{"compound": "C15H14N4O5", "space_group": "P-1, #2", "method": "r²SCAN+rVV10", "E_f [eV/atom]": -0.27}
{"compound": "Ca3LaP2N", "space_group": "Immm, #71", "method": "r2SCAN", "E_f [eV/atom]": -1.35}
{"compound": "K2Cu2OsO6", "space_group": "R-3m", "method": "r2SCAN", "E_f [eV/atom]": -1.20}
{"compound": "C10H28Cl4P4Si", "space_group": "P-1", "method": "r²SCAN+rVV10", "E_f [eV/atom]": -0.33}
{"compound": "Ba2AgAl3Ge4", "space_group": "P-4m2", "method": "r2SCAN", "E_f [eV/atom]": -0.40}
{"compound": "Tm2Fe17C3 (thulium iron carbide)", "space_group": "R-3m, #166", "method": "r2SCAN", "E_f [eV/atom]": -0.07}
{"compound": "Sc2Zn6Si3", "space_group": "P-62m", "method": "r2SCAN", "E_f [eV/atom]": -0.29}
{"compound": "Zr2Ni2SnSb (zirconium nickel tin antimonide)", "space_group": "I-42d, #122", "method": "r2SCAN", "E_f [eV/atom]": -0.74}
{"compound": "YIr6B5", "space_group": "C2/m", "method": "r2SCAN", "E_f [eV/atom]": -0.51}
{"compound": "Ce2Hf2O5S2", "space_group": "I4/mmm, #139", "method": "r2SCAN", "E_f [eV/atom]": -3.40}
{"compound": "CsCrP2SeS6", "space_group": "C2, #5", "method": "r²SCAN+rVV10", "E_f [eV/atom]": -0.72}
{"compound": "K4Sr2TiP4 (potassium strontium titanium phosphide)", "space_group": "Cc, #9", "method": "r²SCAN+rVV10", "E_f [eV/atom]": -0.93}
{"compound": "La5Ni4 intermetallic", "space_group": "C2/m, #12", "method": "r2SCAN", "E_f [eV/atom]": -0.23}
{"compound": "KAgCo2Cl6", "space_group": "C2/c", "method": "r²SCAN+U+rVV10", "E_f [eV/atom]": -1.18}
{"compound": "Hf3Rh4Ge2Si2", "space_group": "Immm", "method": "r2SCAN", "E_f [eV/atom]": -0.97}
{"compound": "MgRuGe2 (magnesium ruthenium germanide)", "space_group": "Cmcm, #63", "method": "r2SCAN", "E_f [eV/atom]": -0.27}